When Li3Lu3Te2O12 (space group P1, No. 1) is calculated with a learned potential, which relaxed it where DFT didn't, the MLIP-relaxed volume is 11.48 Å3/atom, the formation energy E_f from a purely MLIP-based relaxation is -2.582 eV/atom and the distance to the convex hull for the structure optimised solely with a machine-learnt potential is 72 meV/atom.

When BaHgAl (space group Pnma, No. 62) is calculated with a learned potential, which relaxed it where DFT didn't, the MLIP-relaxed volume is 27.51 Å3/atom, the formation energy E_f from a purely MLIP-based relaxation is -0.432 eV/atom and the distance to the convex hull for the structure optimised solely with a machine-learnt potential is 52 meV/atom.

We ran a learned potential, which relaxed it where DFT didn't on GaSeI (space group P3m1) and found that its MLIP-relaxed volume is 29.49 Å3/atom, its formation energy E_f from a purely MLIP-based relaxation is -0.655 eV/atom and its distance to the convex hull for the structure optimised solely with a machine-learnt potential is 39 meV/atom.

We ran the learned potential PET-OMATPES, at its own relaxed structure and not DFT's on Eu3B2O6 (space group R32) and found that its MLIP-relaxed volume is 17.87 Å3/atom, its formation energy E_f from a purely MLIP-based relaxation is -2.764 eV/atom and its distance to the convex hull for the structure optimised solely with a machine-learnt potential is 287 meV/atom.

We ran the learned potential PET-MAD, at its own relaxed structure and not DFT's on Hf3Nb6P (space group Cmcm, No. 63) and found that its MLIP-relaxed volume is 18.66 Å3/atom, its formation energy E_f from a purely MLIP-based relaxation is -0.319 eV/atom and its distance to the convex hull for the structure optimised solely with a machine-learnt potential is 27 meV/atom.

We ran a learned potential, which relaxed it where DFT didn't on Ti2Pt2GaAs (space group R3m, No. 160) and found that its MLIP-relaxed volume is 17.46 Å3/atom, its formation energy E_f from a purely MLIP-based relaxation is -0.847 eV/atom and its distance to the convex hull for the structure optimised solely with a machine-learnt potential is 63 meV/atom.

When Tl10Cu2O7 (space group C2/m, No. 12) is calculated with a learned potential, which relaxed it where DFT didn't, the MLIP-relaxed volume is 25.17 Å3/atom, the formation energy E_f from a purely MLIP-based relaxation is -0.534 eV/atom and the distance to the convex hull for the structure optimised solely with a machine-learnt potential is 92 meV/atom.

When CsAg2Bi (space group P4/nmm, No. 129) is calculated with a learned potential, which relaxed it where DFT didn't, the MLIP-relaxed volume is 35.87 Å3/atom, the formation energy E_f from a purely MLIP-based relaxation is -0.130 eV/atom and the distance to the convex hull for the structure optimised solely with a machine-learnt potential is 118 meV/atom.

We ran a learned potential, which relaxed it where DFT didn't on SrMn2O4 (space group C2221, No. 20) and found that its MLIP-relaxed volume is 11.65 Å3/atom, its formation energy E_f from a purely MLIP-based relaxation is -2.402 eV/atom and its distance to the convex hull for the structure optimised solely with a machine-learnt potential is 35 meV/atom.

We ran a learned potential, which relaxed it where DFT didn't on MgMoO4 (space group F-43m, No. 216) and found that its MLIP-relaxed volume is 25.76 Å3/atom, its formation energy E_f from a purely MLIP-based relaxation is -2.347 eV/atom and its distance to the convex hull for the structure optimised solely with a machine-learnt potential is 99 meV/atom.

We ran a learned potential, which relaxed it where DFT didn't on B2H2S3 (space group P1, No. 1) and found that its MLIP-relaxed volume is 17.32 Å3/atom, its formation energy E_f from a purely MLIP-based relaxation is -0.277 eV/atom and its distance to the convex hull for the structure optimised solely with a machine-learnt potential is 151 meV/atom.

When Cs2TlBi3 (space group P63/mmc, No. 194) is calculated with a learned potential, which relaxed it where DFT didn't, the MLIP-relaxed volume is 37.47 Å3/atom, the formation energy E_f from a purely MLIP-based relaxation is -0.391 eV/atom and the distance to the convex hull for the structure optimised solely with a machine-learnt potential is -9 meV/atom.

When HfI2Cl (space group Amm2) is calculated with the learned potential PET-MAD, at its own relaxed structure and not DFT's, the MLIP-relaxed volume is 38.02 Å3/atom, the formation energy E_f from a purely MLIP-based relaxation is -1.330 eV/atom and the distance to the convex hull for the structure optimised solely with a machine-learnt potential is 15 meV/atom.

We ran a learned potential, which relaxed it where DFT didn't on Li4SnS4 (space group P42/nmc, No. 137) and found that its MLIP-relaxed volume is 20.20 Å3/atom, its formation energy E_f from a purely MLIP-based relaxation is -1.227 eV/atom and its distance to the convex hull for the structure optimised solely with a machine-learnt potential is 23 meV/atom.

We ran the learned potential PET-MAD, at its own relaxed structure and not DFT's on Cu8Hg2S7 (space group C2, No. 5) and found that its MLIP-relaxed volume is 21.69 Å3/atom, its formation energy E_f from a purely MLIP-based relaxation is -0.168 eV/atom and its distance to the convex hull for the structure optimised solely with a machine-learnt potential is 82 meV/atom.

We ran the learned potential PET-MAD, at its own relaxed structure and not DFT's on Pb3Bi2O6 (space group Cmm2, No. 35) and found that its MLIP-relaxed volume is 21.86 Å3/atom, its formation energy E_f from a purely MLIP-based relaxation is -1.146 eV/atom and its distance to the convex hull for the structure optimised solely with a machine-learnt potential is 124 meV/atom.

We ran the learned potential PET-OMATPES, at its own relaxed structure and not DFT's on EuAu6Si3 (space group C2/m) and found that its MLIP-relaxed volume is 19.60 Å3/atom, its formation energy E_f from a purely MLIP-based relaxation is -0.305 eV/atom and its distance to the convex hull for the structure optimised solely with a machine-learnt potential is 19 meV/atom.

When CuHgO2 (space group P21/c) is calculated with a learned potential, which relaxed it where DFT didn't, the MLIP-relaxed volume is 12.58 Å3/atom, the formation energy E_f from a purely MLIP-based relaxation is -0.571 eV/atom and the distance to the convex hull for the structure optimised solely with a machine-learnt potential is 37 meV/atom.

We ran a learned potential, which relaxed it where DFT didn't on La3YTe6 (space group R-3c) and found that its MLIP-relaxed volume is 32.68 Å3/atom, its formation energy E_f from a purely MLIP-based relaxation is -1.743 eV/atom and its distance to the convex hull for the structure optimised solely with a machine-learnt potential is 63 meV/atom.

When BaPrS2F (space group P4/nmm, No. 129) is calculated with the learned potential PET-OMat, at its own relaxed structure and not DFT's, the MLIP-relaxed volume is 26.09 Å3/atom, the formation energy E_f from a purely MLIP-based relaxation is -2.530 eV/atom and the distance to the convex hull for the structure optimised solely with a machine-learnt potential is 94 meV/atom.

We ran a learned potential, which relaxed it where DFT didn't on LiSc2SbO6 (space group P-1, No. 2) and found that its MLIP-relaxed volume is 11.04 Å3/atom, its formation energy E_f from a purely MLIP-based relaxation is -2.908 eV/atom and its distance to the convex hull for the structure optimised solely with a machine-learnt potential is 59 meV/atom.

We ran a learned potential, which relaxed it where DFT didn't on Mn2Rh4PtAlB2 (space group P4/mbm) and found that its MLIP-relaxed volume is 12.53 Å3/atom, its formation energy E_f from a purely MLIP-based relaxation is -0.583 eV/atom and its distance to the convex hull for the structure optimised solely with a machine-learnt potential is 28 meV/atom.

When BiSbI2 (space group C2/m, No. 12) is calculated with the learned potential PET-MAD, at its own relaxed structure and not DFT's, the MLIP-relaxed volume is 42.26 Å3/atom, the formation energy E_f from a purely MLIP-based relaxation is -0.331 eV/atom and the distance to the convex hull for the structure optimised solely with a machine-learnt potential is 28 meV/atom.

We ran a learned potential, which relaxed it where DFT didn't on Y3PdAl5 (space group P-62m, No. 189) and found that its MLIP-relaxed volume is 20.30 Å3/atom, its formation energy E_f from a purely MLIP-based relaxation is -0.715 eV/atom and its distance to the convex hull for the structure optimised solely with a machine-learnt potential is -21 meV/atom.

We ran the learned potential PET-OMATPES, at its own relaxed structure and not DFT's on Mn2OsP2 (space group P-4m2, No. 115) and found that its MLIP-relaxed volume is 13.33 Å3/atom, its formation energy E_f from a purely MLIP-based relaxation is -0.461 eV/atom and its distance to the convex hull for the structure optimised solely with a machine-learnt potential is 112 meV/atom.

When BaMgHfTe4 (space group I-4, No. 82) is calculated with a learned potential, which relaxed it where DFT didn't, the MLIP-relaxed volume is 37.16 Å3/atom, the formation energy E_f from a purely MLIP-based relaxation is -1.155 eV/atom and the distance to the convex hull for the structure optimised solely with a machine-learnt potential is 178 meV/atom.

We ran the learned potential PET-MAD, at its own relaxed structure and not DFT's on Ca5Pd3Sb2 (space group Cmcm, No. 63) and found that its MLIP-relaxed volume is 26.30 Å3/atom, its formation energy E_f from a purely MLIP-based relaxation is -0.860 eV/atom and its distance to the convex hull for the structure optimised solely with a machine-learnt potential is 95 meV/atom.

When Ti3Pt3SnSi2 (space group P3m1) is calculated with a learned potential, which relaxed it where DFT didn't, the MLIP-relaxed volume is 17.58 Å3/atom, the formation energy E_f from a purely MLIP-based relaxation is -0.873 eV/atom and the distance to the convex hull for the structure optimised solely with a machine-learnt potential is 85 meV/atom.

We ran a learned potential, which relaxed it where DFT didn't on Sb2S3 (space group Pnma, No. 62) and found that its MLIP-relaxed volume is 27.16 Å3/atom, its formation energy E_f from a purely MLIP-based relaxation is -0.214 eV/atom and its distance to the convex hull for the structure optimised solely with a machine-learnt potential is 100 meV/atom.

We ran a learned potential, which relaxed it where DFT didn't on RbLiHfO3 (space group Cmcm, No. 63) and found that its MLIP-relaxed volume is 13.98 Å3/atom, its formation energy E_f from a purely MLIP-based relaxation is -2.920 eV/atom and its distance to the convex hull for the structure optimised solely with a machine-learnt potential is 12 meV/atom.

We ran the learned potential PET-MAD, at its own relaxed structure and not DFT's on CsAgPdF6 (space group F-43m, No. 216) and found that its MLIP-relaxed volume is 17.74 Å3/atom, its formation energy E_f from a purely MLIP-based relaxation is -1.874 eV/atom and its distance to the convex hull for the structure optimised solely with a machine-learnt potential is 21 meV/atom.

We ran a learned potential, which relaxed it where DFT didn't on Na5TlSe4 (space group I-42d, No. 122) and found that its MLIP-relaxed volume is 26.58 Å3/atom, its formation energy E_f from a purely MLIP-based relaxation is -0.906 eV/atom and its distance to the convex hull for the structure optimised solely with a machine-learnt potential is 147 meV/atom.